According to DFT (r2SCAN), a rhodium-on-cobalt substitution in Heusler FeCo$_2$Ge (1 of 16 replaced) (remark: doubtful: the average over energy may be far from the value at the Fermi level itself, and can even change the other way) has a density of electronic states g(E) within roughly 0.4 eV on either side of the Fermi level of 0.324 states/eV per atom and a near-E$_F$ spin polarization of -6.71 %.
At the hybrid DFT (HSE06) level, a neutral vacancy on the antimony sublattice in In$_7$As$_5$Sb$_2$ (Immm, #71) (28-atom supercell) shows a density of electronic states g(E) within roughly 0.4 eV on either side of the Fermi level of 0.338 states/eV per atom.
According to DFT-PBEsol, P substituting for O (4-fold site) in SrPuO4 (R-3m) (1 in 16) (remark: doubtful) has a density of electronic states g(E) within roughly 0.4 eV on either side of the Fermi level of 0.668 states/eV per atom and a near-E$_F$ spin polarization of 93.63 %.
According to DFT (r2SCAN), a silver-on-ruthenium substitution in TaRuRhNi (Pmmm, #47) (1 of 8 replaced) has a density of electronic states g(E) within roughly 0.4 eV on either side of the Fermi level of 0.708 states/eV per atom.
At the DFT (r2SCAN) level, a neutral oxygen interstitial in Cu$_9$Al$_2$Ge (P4/mmm, #123) (48-atom supercell) shows a density of electronic states g(E) within roughly 0.4 eV on either side of the Fermi level of 0.277 states/eV per atom.
According to HISS+SOC, a magnesium-on-germanium substitution (site 1 of 2) in Fe2P-type Pt$_2$Ge (doped with 16.7% magnesium) has a density of electronic states g(E) within roughly 0.4 eV on either side of the Fermi level of 0.279 states/eV per atom.
According to DFT (r2SCAN), a neutral Ag interstitial in AuAg12Sn6 (R-3) (38-atom cell) has a density of electronic states g(E) within roughly 0.4 eV on either side of the Fermi level of 0.278 states/eV per atom.
At the hybrid DFT (HSE06) level, Fe$_4$PdPtB$_4$ (P4/m, #83) shows a density of electronic states g(E) within roughly 0.4 eV on either side of the Fermi level of 0.348 states/eV per atom, a near-E$_F$ spin polarization of -32.86 % and a highest spin magnetic moment among all atomic sites of 3.231 μB.
According to OFR2, V substituting for Ta in TiTaW6 (P4/mmm) (1 in 4) has a density of electronic states g(E) within roughly 0.4 eV on either side of the Fermi level of 0.615 states/eV per atom.
At the optB86b-vdW level, Hf4SiP (P4/mcc) shows a density of electronic states g(E) within roughly 0.4 eV on either side of the Fermi level of 0.402 states/eV per atom.
At the hybrid DFT (HSE06) level, a neutral vacancy on the tellurium sublattice in SrLaTeSe (R3m, #160) (28-atom supercell) shows a density of electronic states g(E) within roughly 0.4 eV on either side of the Fermi level of 0.410 states/eV per atom.
At the HSE12s level, HfAuAg (P4/nmm, #129) shows a density of electronic states g(E) within roughly 0.4 eV on either side of the Fermi level of 0.357 states/eV per atom.
At the BEEF-vdW level, an indium-on-silver substitution (next to 10 Ag and 2 Au) in Au$_2$Ag$_7$ (P$\bar{3}$1m, #162) (1 of 21 replaced) (remark: doubtful) shows a density of electronic states g(E) within roughly 0.4 eV on either side of the Fermi level of 0.309 states/eV per atom.
According to DFT-PBEsol, a neutral germanium interstitial in CoNbGe$_2$ (P4/nmm, #129) (32-atom supercell) has a density of electronic states g(E) within roughly 0.4 eV on either side of the Fermi level of 0.633 states/eV per atom.
At the HSE06+D3(BJ) level, an aluminum-on-tantalum substitution (site 1 of 2) in 4Hb-tantalum disulfide (1 of 12 replaced) shows a density of electronic states g(E) within roughly 0.4 eV on either side of the Fermi level of 0.385 states/eV per atom.
At the r²SCAN+rVV10 level, Pd$_5$In (R32, #155) shows a density of electronic states g(E) within roughly 0.4 eV on either side of the Fermi level of 0.898 states/eV per atom.
At the WC level, a neutral niobium antisite on the silicon site in niobium disilicide (P3$_1$12, #151) (27-atom supercell) shows a density of electronic states g(E) within roughly 0.4 eV on either side of the Fermi level of 0.359 states/eV per atom.
At the DFT-PBEsol level, Co4Ni3Pt2Cu (Cm) shows a density of electronic states g(E) within roughly 0.4 eV on either side of the Fermi level of 1.117 states/eV per atom, a near-E$_F$ spin polarization of -61.31 %, a highest spin magnetic moment among all atomic sites of 1.832 μB and an energy relative to the composition-weighted average of Co$_4$Ni$_5$Cu and Co$_4$Pt$_5$Cu in their Cm forms of -21.03 meV per atom.
At the r²SCAN+rVV10 level, Ta$_4$V$_3$Rh (P4/mmm, #123) shows a density of electronic states g(E) within roughly 0.4 eV on either side of the Fermi level of 1.064 states/eV per atom.
According to DFT (LDA), NbV$_3$O$_8$ (Pm, #6) has a density of electronic states g(E) within roughly 0.4 eV on either side of the Fermi level of 0.515 states/eV per atom, a near-E$_F$ spin polarization of 89.01 % and a highest spin magnetic moment among all atomic sites of 1.357 μB.
According to DFT (r2SCAN), In substituting for Zn in LaZnNiGe2 (I-4m2) (1 in 5) has a density of electronic states g(E) within roughly 0.4 eV on either side of the Fermi level of 0.270 states/eV per atom.
According to DFT-PBEsol, a silver-on-platinum substitution in Pt$_2$Sn$_3$ (P6$_3$/mmc, #194) (doped with 25% silver) has a density of electronic states g(E) within roughly 0.4 eV on either side of the Fermi level of 0.346 states/eV per atom.
According to vdW-DF-cx, a zinc-on-cobalt substitution (site 1 of 7) in FeCo$_7$Pd$_4$ (P3m1, #156) (doped with 3.57% zinc) has a density of electronic states g(E) within roughly 0.4 eV on either side of the Fermi level of 1.112 states/eV per atom, a near-E$_F$ spin polarization of -54.90 %, a cell spin magnetic moment of 60.42 μB and a highest spin magnetic moment among all atomic sites of 2.466 μB.
According to DFT (r2SCAN), a neutral vacancy on the iridium sublattice in IrCuO$_4$ (I4$_1$md, #109) (24-atom supercell) has a density of electronic states g(E) within roughly 0.4 eV on either side of the Fermi level of 0.582 states/eV per atom.
At the revTPSS level, a neutral vacancy on the hafnium sublattice in YHfSb (P4/nmm, #129) (24-atom supercell) shows a density of electronic states g(E) within roughly 0.4 eV on either side of the Fermi level of 0.793 states/eV per atom.
At the DFT (r2SCAN) level, a neutral vacancy on the aluminum sublattice in Y$_2$PtAl (P4/mmm, #123) (32-atom supercell) shows a density of electronic states g(E) within roughly 0.4 eV on either side of the Fermi level of 0.481 states/eV per atom.
At the DFT-PBEsol level, Ag5CuSn2 (Fmm2) shows a density of electronic states g(E) within roughly 0.4 eV on either side of the Fermi level of 0.268 states/eV per atom.
At the DFT (r2SCAN) level, Mo$_3$VSe$_8$ (Pmm2, #25) shows a density of electronic states g(E) within roughly 0.4 eV on either side of the Fermi level of 0.337 states/eV per atom.
At the DFT-PBEsol level, a neutral vacancy on the fluorine sublattice (next to 1 Hg and 2 Li) in Li$_2$HgHF$_6$ (C2/m, #12) (30-atom supercell) shows a density of electronic states g(E) within roughly 0.4 eV on either side of the Fermi level of 0.188 states/eV per atom.
At the r²SCAN+D3(BJ) level, a sulfur-on-tellurium substitution in PtTe (R$\bar{3}$m, #166) (1 of 14 replaced) shows a density of electronic states g(E) within roughly 0.4 eV on either side of the Fermi level of 0.435 states/eV per atom.
At the r²SCAN+SOC level, a magnesium-on-titanium substitution (site 2 of 4) in Ti$_7$CuAl$_6$ (P2/m, #10) (1 of 14 replaced) shows a density of electronic states g(E) within roughly 0.4 eV on either side of the Fermi level of 0.811 states/eV per atom.
At the DFT (r2SCAN) level, a neutral titanium antisite on the iron site in TiFe$_4$Zn (F$\bar{4}$3m, #216) (24-atom supercell) (remark: doubtful) shows a density of electronic states g(E) within roughly 0.4 eV on either side of the Fermi level of 0.749 states/eV per atom, a near-E$_F$ spin polarization of -40.30 %, a cell spin magnetic moment of 25.64 μB and a highest spin magnetic moment among all atomic sites of 2.458 μB.